{"formula": "P-4m2 HgCdTe2(001) [zincblende (100)] on I-42m Cu2CdSnTe4(001)", "xc": "r²SCAN+rVV10 with HSE06 band edges", "valence band lineup (HgCdTe2 measured from Cu2CdSnTe4) [eV]": 0.141, "conduction band lineup (HgCdTe2 measured from Cu2CdSnTe4) [eV]": 0.0609}